Task: estimate the r²SCAN result for tetragonal YFeC in P4_2/mmc.
Answer: maximum spin moment within an atomic sphere 2.02 μ_B and energy of the lowest competing magnetic order relative to the lowest altermagnetic order -161 meV per magnetic atom

Q: What does r2SCAN+rVV10 give for monoclinic K2PaS3 in C2/m?
A: The maximum spin moment within an atomic sphere is 0.94 μ_B.